Relaxed structures from a DFT study of perovskite SrZrO3 with 2 Gd for Sr and 1 Sr vacancy in 8 formula units; lowest arrangement found, stress-free

They can include metastable forms, forms that only their symmetry keeps from distorting, and reference structures, such as a clean host or a free molecule. Many lattices were held, and may come from another functional. Learned potentials proposed many of the starting structures, and made any amorphous part.

A crystal, started in the perovskite structure (Gd2Sr5Zr8O24), loosely relaxed in PBEsol with the lattice free:
{"group": "Pmm2", "cell": {"a": 8.142, "b": 8.143, "c": 8.101}, "sites": [["Gd", "1b", 0, 0.5, 0.0147], ["Gd", "1c", 0.5, 0, 0.95], ["O", "2e", 0.243, 0, 0.2818], ["O", "2e", 0.3132, 0, 0.7252], ["O", "2f", 0.2046, 0.5, 0.8093], ["O", "2f", 0.2489, 0.5, 0.1844], ["O", "2g", 0, 0.2242, 0.8051], ["O", "2g", 0, 0.2717, 0.1868], ["O", "2h", 0.5, 0.2573, 0.2937], ["O", "2h", 0.5, 0.3006, 0.7361], ["O", "4i", 0.2289, 0.3025, 0.5026], ["O", "4i", 0.3017, 0.1994, 0.0008], ["Sr", "1a", 0, 0, 0.0219], ["Sr", "1b", 0, 0.5, 0.5213], ["Sr", "1c", 0.5, 0, 0.4802], ["Sr", "1d", 0.5, 0.5, 0.4975], ["Sr", "1d", 0.5, 0.5, 0.9884], ["Zr", "4i", 0.247, 0.2484, 0.7499], ["Zr", "4i", 0.2501, 0.2488, 0.251]]}

A crystal, started in the perovskite structure (Gd2Sr5Zr8O24), loosely relaxed in PBEsol with the lattice free:
{"group": "Pmm2", "cell": {"a": 8.138, "b": 8.139, "c": 8.103}, "sites": [["Gd", "1b", 0, 0.5, 0.0079], ["Gd", "1c", 0.5, 0, 0.944], ["O", "2e", 0.2052, 0, 0.7356], ["O", "2e", 0.2495, 0, 0.301], ["O", "2f", 0.2205, 0.5, 0.1946], ["O", "2f", 0.2689, 0.5, 0.8176], ["O", "2g", 0, 0.2459, 0.1931], ["O", "2g", 0, 0.2851, 0.8196], ["O", "2h", 0.5, 0.1935, 0.7258], ["O", "2h", 0.5, 0.2652, 0.2855], ["O", "4i", 0.1966, 0.2731, 0.5043], ["O", "4i", 0.3018, 0.1973, 0.003], ["Sr", "1a", 0, 0, 0.4963], ["Sr", "1a", 0, 0, 0.9857], ["Sr", "1b", 0, 0.5, 0.4677], ["Sr", "1c", 0.5, 0, 0.4868], ["Sr", "1d", 0.5, 0.5, 0.0267], ["Zr", "4i", 0.249, 0.2556, 0.7488], ["Zr", "4i", 0.2534, 0.2472, 0.2499]]}

A crystal, started in the perovskite structure (Gd2Sr5Zr8O24), loosely relaxed in PBEsol with the lattice free:
{"group": "Pm", "cell": {"a": 8.101, "b": 8.116, "c": 8.106, "beta": 91.16}, "sites": [["Gd", "1a", 0.4637, 0, 0.5296], ["Gd", "1a", 0.9663, 0, 0.0204], ["O", "1a", 0.2007, 0, 0.1882], ["O", "1a", 0.3109, 0, 0.7705], ["O", "1a", 0.7051, 0, 0.687], ["O", "1a", 0.8164, 0, 0.2665], ["O", "1b", 0.1941, 0.5, 0.7177], ["O", "1b", 0.2692, 0.5, 0.3076], ["O", "1b", 0.7111, 0.5, 0.2442], ["O", "1b", 0.7927, 0.5, 0.7742], ["O", "2c", 0.0014, 0.1906, 0.8002], ["O", "2c", 0.2204, 0.1937, 0.4999], ["O", "2c", 0.291, 0.2776, 0.0016], ["O", "2c", 0.4993, 0.2695, 0.687], ["O", "2c", 0.5004, 0.1871, 0.3013], ["O", "2c", 0.7304, 0.1868, 0.9985], ["O", "2c", 0.8005, 0.2749, 0.5002], ["O", "2c", 0.9993, 0.2873, 0.2052], ["Sr", "1a", 0.4822, 0, 0.0232], ["Sr", "1a", 0.9826, 0, 0.5239], ["Sr", "1b", 0.0012, 0.5, 0.4767], ["Sr", "1b", 0.0196, 0.5, 0.9876], ["Sr", "1b", 0.5162, 0.5, 0.4896], ["Zr", "2c", 0.249, 0.2503, 0.2492], ["Zr", "2c", 0.2523, 0.2532, 0.7572], ["Zr", "2c", 0.7448, 0.2508, 0.7516], ["Zr", "2c", 0.7452, 0.2499, 0.2503]]}

A crystal, started in the perovskite structure (Gd2Sr5Zr8O24), loosely relaxed in PBEsol with the lattice free:
{"group": "Pm", "cell": {"a": 8.076, "b": 8.107, "c": 8.15, "beta": 90.86}, "sites": [["Gd", "1a", 0.014, 0, 0.974], ["Gd", "1b", 0.469, 0.5, 0.0397], ["O", "1a", 0.2159, 0, 0.787], ["O", "1a", 0.3041, 0, 0.2621], ["O", "1a", 0.7004, 0, 0.2169], ["O", "1a", 0.7813, 0, 0.8305], ["O", "1b", 0.2179, 0.5, 0.2076], ["O", "1b", 0.3176, 0.5, 0.7848], ["O", "1b", 0.7343, 0.5, 0.7098], ["O", "1b", 0.8181, 0.5, 0.2732], ["O", "2c", 0.002, 0.274, 0.7989], ["O", "2c", 0.2223, 0.2968, 0.501], ["O", "2c", 0.3063, 0.247, 0.0032], ["O", "2c", 0.5002, 0.3066, 0.2746], ["O", "2c", 0.5005, 0.1944, 0.7086], ["O", "2c", 0.6917, 0.3094, 0.998], ["O", "2c", 0.7698, 0.229, 0.498], ["O", "2c", 0.9997, 0.2046, 0.1708], ["Sr", "1a", 0.4965, 0, 0.9858], ["Sr", "1a", 0.5293, 0, 0.4781], ["Sr", "1b", 0.4899, 0.5, 0.509], ["Sr", "1b", 0.9779, 0.5, 0.0098], ["Sr", "1b", 0.9839, 0.5, 0.5219], ["Zr", "2c", 0.2422, 0.2464, 0.254], ["Zr", "2c", 0.2541, 0.2504, 0.7507], ["Zr", "2c", 0.7463, 0.2489, 0.7519], ["Zr", "2c", 0.7535, 0.2494, 0.2474]]}

A crystal, started in the perovskite structure (Gd2Sr5Zr8O24), loosely relaxed in PBEsol with the lattice free:
{"group": "Pm", "cell": {"a": 8.097, "b": 8.128, "c": 8.102, "beta": 91.03}, "sites": [["Gd", "1b", 0.0404, 0.5, 0.973], ["Gd", "1b", 0.5183, 0.5, 0.969], ["O", "1a", 0.2131, 0, 0.2002], ["O", "1a", 0.2698, 0, 0.8042], ["O", "1a", 0.769, 0, 0.7249], ["O", "1a", 0.8086, 0, 0.2593], ["O", "1b", 0.2008, 0.5, 0.7282], ["O", "1b", 0.2757, 0.5, 0.307], ["O", "1b", 0.6864, 0.5, 0.2048], ["O", "1b", 0.7833, 0.5, 0.8266], ["O", "2c", 0.0044, 0.2441, 0.8107], ["O", "2c", 0.1894, 0.2241, 0.5015], ["O", "2c", 0.2931, 0.3163, 0.0017], ["O", "2c", 0.4985, 0.2192, 0.2794], ["O", "2c", 0.5022, 0.316, 0.7304], ["O", "2c", 0.693, 0.2152, 0.9966], ["O", "2c", 0.7876, 0.2946, 0.4988], ["O", "2c", 0.9977, 0.3071, 0.1911], ["Sr", "1a", 0.4842, 0, 0.0341], ["Sr", "1a", 0.9835, 0, 0.9978], ["Sr", "1a", 0.9858, 0, 0.5058], ["Sr", "1b", 0.0188, 0.5, 0.4783], ["Sr", "1b", 0.5241, 0.5, 0.4796], ["Zr", "2c", 0.2531, 0.2499, 0.2542], ["Zr", "2c", 0.2568, 0.2478, 0.7445], ["Zr", "2c", 0.7488, 0.2503, 0.2437], ["Zr", "2c", 0.7529, 0.2501, 0.7492]]}

A crystal, started in the perovskite structure (Gd2Sr5Zr8O24), relaxed in PBEsol with the lattice free:
{"group": "Pm", "cell": {"a": 8.067, "b": 8.118, "c": 8.14, "beta": 91.12}, "sites": [["Gd", "1a", 0.4626, 0, 0.5224], ["Gd", "1a", 0.9738, 0, 0.5321], ["O", "1a", 0.2297, 0, 0.2061], ["O", "1a", 0.3154, 0, 0.7703], ["O", "1a", 0.7123, 0, 0.6792], ["O", "1a", 0.8268, 0, 0.2859], ["O", "1b", 0.2, 0.5, 0.7162], ["O", "1b", 0.2782, 0.5, 0.3164], ["O", "1b", 0.7204, 0.5, 0.2531], ["O", "1b", 0.7922, 0.5, 0.7663], ["O", "2c", 0.0004, 0.189, 0.7704], ["O", "2c", 0.0043, 0.2962, 0.2094], ["O", "2c", 0.2063, 0.1817, 0.4984], ["O", "2c", 0.2752, 0.2721, 0.9986], ["O", "2c", 0.4986, 0.2662, 0.6772], ["O", "2c", 0.5054, 0.1943, 0.3039], ["O", "2c", 0.7263, 0.1959, 0.9973], ["O", "2c", 0.8089, 0.2654, 0.4995], ["Sr", "1a", 0.4838, 0, 0.0244], ["Sr", "1a", 0.9906, 0, 0.0143], ["Sr", "1b", 0.0009, 0.5, 0.4774], ["Sr", "1b", 0.0218, 0.5, 0.9874], ["Sr", "1b", 0.5261, 0.5, 0.4864], ["Zr", "2c", 0.2521, 0.2513, 0.2514], ["Zr", "2c", 0.2524, 0.2522, 0.7517], ["Zr", "2c", 0.7444, 0.2506, 0.7515], ["Zr", "2c", 0.753, 0.2487, 0.2491]]}

A crystal, started in the perovskite structure (Gd2Sr5Zr8O24), relaxed in r2SCAN+rVV10 with the lattice free:
{"group": "Pm", "cell": {"a": 8.086, "b": 8.138, "c": 8.161, "beta": 91.03}, "sites": [["Gd", "1a", 0.4643, 0, 0.522], ["Gd", "1a", 0.9754, 0, 0.5309], ["O", "1a", 0.2293, 0, 0.2071], ["O", "1a", 0.3137, 0, 0.7698], ["O", "1a", 0.7129, 0, 0.6795], ["O", "1a", 0.8256, 0, 0.2868], ["O", "1b", 0.2007, 0.5, 0.7161], ["O", "1b", 0.2783, 0.5, 0.3158], ["O", "1b", 0.7196, 0.5, 0.249], ["O", "1b", 0.7915, 0.5, 0.7672], ["O", "2c", 0.0004, 0.1906, 0.7708], ["O", "2c", 0.0043, 0.295, 0.2095], ["O", "2c", 0.2059, 0.1834, 0.4984], ["O", "2c", 0.2764, 0.2723, 0.9988], ["O", "2c", 0.4986, 0.2662, 0.6782], ["O", "2c", 0.5054, 0.1942, 0.3041], ["O", "2c", 0.7261, 0.1959, 0.9973], ["O", "2c", 0.8067, 0.2675, 0.4992], ["Sr", "1a", 0.484, 0, 0.0236], ["Sr", "1a", 0.9913, 0, 0.0142], ["Sr", "1b", 0.002, 0.5, 0.4784], ["Sr", "1b", 0.02, 0.5, 0.9878], ["Sr", "1b", 0.5271, 0.5, 0.4867], ["Zr", "2c", 0.2525, 0.2515, 0.2511], ["Zr", "2c", 0.2528, 0.2527, 0.7521], ["Zr", "2c", 0.7444, 0.2509, 0.7518], ["Zr", "2c", 0.7528, 0.2491, 0.2487]]}

A crystal, started in the perovskite structure (Gd2Sr5Zr8O24), relaxed in LDA with the lattice free:
{"group": "Pm", "cell": {"a": 7.999, "b": 8.055, "c": 8.079, "beta": 91.16}, "sites": [["Gd", "1a", 0.462, 0, 0.5222], ["Gd", "1a", 0.9735, 0, 0.5323], ["O", "1a", 0.2292, 0, 0.2066], ["O", "1a", 0.3161, 0, 0.7711], ["O", "1a", 0.7117, 0, 0.678], ["O", "1a", 0.8283, 0, 0.2854], ["O", "1b", 0.1981, 0.5, 0.7161], ["O", "1b", 0.2785, 0.5, 0.3196], ["O", "1b", 0.72, 0.5, 0.2537], ["O", "1b", 0.7934, 0.5, 0.7655], ["O", "2c", 0.0003, 0.188, 0.7712], ["O", "2c", 0.0041, 0.2977, 0.2084], ["O", "2c", 0.2055, 0.1808, 0.4987], ["O", "2c", 0.2757, 0.2723, 0.9991], ["O", "2c", 0.4983, 0.2662, 0.6751], ["O", "2c", 0.5054, 0.1935, 0.3045], ["O", "2c", 0.7257, 0.1938, 0.9972], ["O", "2c", 0.81, 0.265, 0.4995], ["Sr", "1a", 0.4827, 0, 0.0256], ["Sr", "1a", 0.9907, 0, 0.0146], ["Sr", "1b", 0.0006, 0.5, 0.4767], ["Sr", "1b", 0.0226, 0.5, 0.9861], ["Sr", "1b", 0.5279, 0.5, 0.4865], ["Zr", "2c", 0.2521, 0.2517, 0.252], ["Zr", "2c", 0.2523, 0.2522, 0.7514], ["Zr", "2c", 0.7442, 0.2502, 0.7515], ["Zr", "2c", 0.753, 0.2484, 0.2486]]}
